First-principles data

Formula & Space group & Case & Functional & Remark & Result \\
\hline
breaking of the Ge-H bond by aqueous OH⁻ in germanium modeled as the cluster Ge(GeH₃)₃-H & - & 3 further explicit waters, etchant at 1 mol/L, direct path with no adduct & ωB97M-V/C-PCM//B3LYP-D4 & this method missed its lab check & ΔG of the reactant complex vs. separated reactants (25 °C) 38.1 kJ mol⁻¹; Gibbs free energy of the intermediate (bond cleaved, new group on the central atom) relative to the separated reactants at 25 °C 124.7 kJ mol⁻¹; Gibbs free energy of the second transition state (H transfer) relative to the separated reactants at 25 °C 124.4 kJ mol⁻¹; relative Gibbs energy of the post-reaction complex (25 °C, separated reactants as zero) 22.1 kJ mol⁻¹ \\
bare Cu(111) & - & surface Cu atom (bonded to 9 Cu, and to N of the adsorbate; 0.2 Å above the adsorbate-free surface's top heavy atom; one of 2 alike) beside the adsorbed product of the step aniline → NHPh* + H* (aniline dissociates at a bond to H), coverage 1.14 per nm² & r2SCAN on r2SCAN+rVV10 geometries & the product may have lower forms & Bader effective charge of copper in the ground state 0.20 e; Bader charge of Cu with the core hole (hole charge included) 0.69 e; range (max − min) of Cu 2p3/2 shifts over like atoms in the initial-state approximation 0.15 eV \\
cyclo[CCCHCHCH] adsorbed on Si-terminated TaSi2(10-12) & - & - & RPBE//rev-vdW-DF2 & the same calculation in rev-vdW-DF2 missed its lab check; the surface itself rearranges & formation energy (reference species: CH₄(g), H₂(g)) 6.96 eV \\
CoSi2 & Fm-3m & interstitial Mo & r2SCAN meta-GGA & not checked against measurements & E_sol(Mo) vs. bulk Mo 0.33 eV \\
underdense amorphous InGaZnO₄ of density 4.75 g/cm³ & - & O atom (bonded to 2 In and 1 Ga; 3.64 Å from the defect) at an O vacancy holding two H (charge +2; as one H on metal and a hydroxyl; the missing O was bonded to 1 Ga and 2 Zn; nearest metals Ga at 1.8 Å, Zn at 2.5 Å, Zn at 2.8 Å, In at 3.1 Å and Ga at 3.7 Å) & r2SCAN meta-GGA & not checked against measurements; a learned potential made the glass; without the cell's charged background, about 0.2 eV higher per unit of positive charge; with the core hole its sign may differ & ΔEB(O 1s, initial state) with respect to the pristine-film O average -0.49 eV; O 1s binding energy shift without final-state effects, relative to the same atom in the absence of the defect 0.01 eV \\
the gas-phase dissociation Nb(vinyl)Cl4 → Nb(vinyl)Cl3 + Cl & - & - & ωB97M-V//ωB97X-D3(BJ) & not checked against measurements & bond dissociation energy D_0 2.99 eV \\
a free-standing (001) film of 7 cation layers cut from α-PbO2-type (Pbcn) SnO2 & - & indexed on a 4.7 × 5.7 × 5.2 Å cell, bare & r2SCAN+rVV10 & this method missed its lab check & Δd_1,2/d_bulk (cation layers counted from the surface, average of both surfaces) -0.4 %; Δd_2,3/d_bulk (cation layers counted from the surface, average of both surfaces) 0.3 %; Δd_3,4/d_bulk (cation layers counted from the surface, average of both surfaces) -0.1 % \\
ThCr2Si2-type LaPd₂As₂ & - & r2SCAN structure & HSE06 hybrid DFT & - & G/A (ballistic) across (001) 0.418 ×10¹⁵ S/m²; G/A (ballistic) across (100) 0.348 ×10¹⁵ S/m²; G/A (ballistic) across (110) 0.357 ×10¹⁵ S/m²; G/A (ballistic) across (101) 0.367 ×10¹⁵ S/m²; G/A (ballistic) across (111) 0.368 ×10¹⁵ S/m² \\
dipolar dissociation (DD) channel e⁻ + COCl₂ → O⁻ + [CCl₂]⁺ + e⁻ (gas phase) & - & - & r2SCAN-D4//ωB97X-D3(BJ) & not checked against measurements & reaction threshold energy from thermochemistry at 0 K 14.73 eV \\
initially bare Si0.5Ge0.5(100), with buckled dimers (p(2×2)), after adsorbing 6.5 HCl per nm² & - & 1.23 nm² cell & HSE06//r2SCAN+rVV10 & a rebuilt layer, which a real surface needn't reach; one random arrangement of the alloy; r2SCAN+rVV10 missed its lab check on level shifts & valence band maximum of the slab's upper half relative to vacuum -5.99 eV; lowest unoccupied eigenvalue of the upper half of the slab, aligned to the vacuum level -3.98 eV \\
IrAl & No. 221 & V_Al–H complex & RPBE on rescaled r2SCAN geometries & not checked against measurements; the real crystal is probably full of vacancies, unlike this ideal one & base-10 logarithm of the number of vacancies per host atom needed to bind half of the hydrogen atoms at 100 °C -12.6; base-10 logarithm of the number of vacancies per host atom needed to bind half of the hydrogen atoms at 400 °C -7.4; base-10 logarithm of the number of vacancies per host atom needed to bind half of the hydrogen atoms at 800 °C -5.0 \\
iridium (Ir) & No. 225 & unsupported 0.77-nm-thick nanosheet with (100) faces, made, 4 atomic layers, with 6.7 F atoms/nm² adsorbed in an ordered layer on the top face, 300 K, current along [011] & PBEsol on rescaled r2SCAN geometries & not checked against measurements & width-normalized ballistic conductance at ΔEF = -0.2 eV 14.3 G₀/nm; width-normalized ballistic conductance at ΔEF = -0.1 eV 14.5 G₀/nm; width-normalized ballistic conductance at ΔEF = +0.1 eV 13.7 G₀/nm; width-normalized ballistic conductance at ΔEF = +0.2 eV 12.2 G₀/nm \\
interfacial Si dangling bond (O₂Si back-bonds) at the Si(001)/SiO₂ interface, structural model 2 & - & 0.9 Å into the amorphous SiO2 from interface 1 & TASK & one site in one model; one charge is only metastable; a nearby site is lower; a lower state of another sort isn't counted; the same calculation in HSE06 missed its lab check & 0/-1 trap level above the silicon valence band edge 1.21 eV \\
BuSH adsorbed on bare θ-TaN(0001), ending in Ta & - & coverage 1.12 per nm², intact & rev-vdW-DF2 & the same calculation in r2SCAN+rVV10 missed its lab check; the surface is metastable, as it has a lower form; at best metastable, as a reacted form is lower in r2SCAN+rVV10 & electronic adsorption energy ΔE_ads, exothermic negative -2.25 eV \\
V_O containing one H in amorphous In_2Ga_1Zn_2O_x & - & mean over sites & HSE06 hybrid DFT & a learned potential made the glass; not checked against measurements; in r2SCAN it would probably ionise first at some sites & easiest single-hop barrier for conversion of metal-bound hydrogen to hydroxyl, charge state +1 1.27 eV \\
gas-phase dissociative electron attachment e⁻ + InMe(NHtBu) → In(NHtBu) + CH3⁻ & - & - & PBE0-D3(BJ)//ωB97X-D3(BJ) & not checked against measurements & reaction threshold energy from thermochemistry at 0 K 0.87 eV \\